Calculations on ordered Cs0.25Rb0.75Br2 (space group #8) with DFT-PBEsol yield a lattice constant a of 19.33 Å, a lattice constant b of 6.469 Å, a lattice constant c of 8.850 Å, a density of 3.470 g/cm³, a mean distance to the nearest neighbour of 2.932 Å and a β of the conventional cell of 117.2 °.
With DFT-PBEsol, we obtain for NaRbBi2Se4 (space group #5) (remark: doubtful) a mean electronic relative permittivity of 8.879 and a long-wavelength refractive index (mean over directions) of 2.980.
With PET-OMAD-S (machine-learned potential), we obtain for KNaIn2IBr3 (space group #6) a bulk modulus of 17 GPa.
Calculations on SrAg2PbGe (space group #44) (on the lattice of SrAg2GaGe) with DFT-PBEsol yield a lowest optical phonon at the zone centre (negative if imaginary) of 50.11 cm⁻¹.
With DFT-PBEsol, we obtain for Fe8Co2SnSi (space group #139) an elastic constant C13 of 180.4 GPa, an elastic constant C33 of 310.9 GPa, an elastic constant C44 of 115.2 GPa, a largest spin moment on one atom of 2.687 μB, a Poisson's ratio (Hill average) of 0.318 and a longitudinal speed of sound in a polycrystal of 6.236 km/s.
Calculations on CsClF6 (space group #166) with DFT-PBEsol yield an elastic constant C33 of 17.50 GPa, an elastic constant C44 of 4.82 GPa, a Poisson's ratio (Hill average) of 0.310, a longitudinal speed of sound in a polycrystal of 2.245 km/s, a transverse speed of sound in a polycrystal of 1.178 km/s and an elastic Debye temperature of 148.8 K.
Calculations on TaNb3AsP3 (space group #8) with PET-OMat-S (machine-learned potential) yield a volume of 17 Å³ per atom.
Calculations on La3Zr2N4 (space group #164) with PET-OMAD-S (machine-learned potential) yield a volume of 17 Å³ per atom.
With rVV10, we obtain for GaSF (space group #160) (at 6 GPa) a volume of 17 Å³ per atom.
With SevenNet-l3i5 (machine-learned potential), we obtain for K4AgCl5 (space group #166) a formation energy of -1.7 eV per atom.
Calculations on BaSrSc2Te6 (space group #8) with DFT (r2SCAN) yield a volume of 38 Å³ per atom.
With mBJ, we obtain for Ba3Lu2O6 (space group #139) a computed band gap of 4.2 eV.
Calculations on NaAlTe2 (space group #166) with DFT-PBEsol yield an elastic constant C33 of 57.81 GPa, an elastic constant C44 of 18.73 GPa, a Poisson's ratio (Hill average) of 0.239, a longitudinal speed of sound in a polycrystal of 3.807 km/s, a transverse speed of sound in a polycrystal of 2.228 km/s and an elastic Debye temperature of 246.4 K.
With hybrid DFT (HSE06), we obtain for PtCuAl2 (space group #225) a density of states within about 0.2 eV of the Fermi level of 0.172 states/eV per atom and a mean Fermi velocity of 14.27 10⁵ m/s.
Calculations on PbS2 (space group #227) with hybrid DFT (HSE06) yield a computed band gap of 1.2 eV.
With hybrid DFT (HSE06), we obtain for NiAg2In4 (space group #166) a volume of 22 Å³ per atom.
Calculations on Mg2ZnCdSe4 (space group Cm) with HISS yield a bulk modulus of 55 GPa.
Calculations on ordered Mg0.5Zn0.5O (space group #12) (at 5 GPa) with DFT (r2SCAN) yield a volume of 9 Å³ per atom.
With DFT-PBEsol, we obtain for Y4Fe4B3C (space group #107) (remark: doubtful: it relaxed to a cell whose proportions differ from the given one's by over 8%) an energy of mixing from YFeB and YFeC in the P4/nmm structure of -3.210 meV/atom, a Poisson's ratio (Hill average) of 0.232, a longitudinal speed of sound in a polycrystal of 4.954 km/s, a transverse speed of sound in a polycrystal of 2.925 km/s and an elastic Debye temperature of 389.0 K.
With DFT (LDA), we obtain for Al2BP2As (space group #119) (-2.4% biaxial strain in the (001) plane) a volume of 17 Å³ per atom.
With DFT (r2SCAN), we obtain for In2Al2P3Sb (space group #160) (on the lattice of Ga2Al2P3Sb) (remark: without LO-TO splitting) a highest zone-center phonon frequency of 490 cm⁻¹.
With DFT-PBEsol, we obtain for TaGe2 (space group #139) a lowest optical phonon at the zone centre (negative if imaginary) of 166.7 cm⁻¹.
Calculations on AgCuAl2Se4 (space group #121) with hybrid DFT (HSE06) yield a formation energy of -0.8 eV per atom.
With optB88-vdW, we obtain for Co8RhPt (space group P4/m) a net magnetic moment of 1.5 μB per atom.
Calculations on Bi2O2S (space group Pnnm) with DFT (LDA) (remark: doubtful) yield a computed band gap of 0.7 eV.
With PET-OMat-S (machine-learned potential), we obtain for HfMoGe4 (space group #12) a volume of 17 Å³ per atom.
With B1WC, we obtain for Ga5AlP4Sb2 (space group #25) a computed smallest direct gap of 1.110 eV.
Calculations on CaS3 (space group Aea2) with DFT-PBEsol yield a hole mass (harmonic mean over directions) of 0.606 m_e.
With hybrid DFT (HSE06), we obtain for SrSiTeO6 (space group #188) (on the lattice of BaSiTeO6) a computed smallest direct gap of 5.206 eV.
With DFT (r2SCAN), we obtain for Al8CoPtNi2 (space group #12) a density of 5.994 g/cm³, a mean distance to the nearest neighbour of 2.486 Å, a lattice constant a of 7.939 Å, a lattice constant b of 7.938 Å, a lattice constant c of 5.526 Å and a β of the conventional cell of 110.9 °.
Calculations on Ca3PdAs4 (space group Immm) with BEEF-vdW yield a formation energy of -0.9 eV per atom.
With optB88-vdW, we obtain for PbHgSeTe (space group #187) a volume of 40 Å³ per atom.